Simulation summary

Task: estimate the HISS result for Cd4PbTe5 (R-3m).
Answer: calculated energy band gap 0.0 eV

Q: What does LDA give for MgRhCo2C (P4/mmm) (+1.5% biaxial strain in the (001) plane) (remark: doubtful: the smearing may have much effect on the result)?
A: The net magnetic moment μ is 0.1 μB per atom.